formula & space group & case & theory & lattice thermal conductivity including grain-boundary scattering (100 nm grains) [W/mK] & heat-capacity-weighted anharmonic phonon linewidth as a percentage of frequency \\
\hline
FeMnP$_{4}$O$_{12}$ & C2/c & evaluated at temperature T = 300 K & r2SCAN+U & 1.3 & 2.9 \\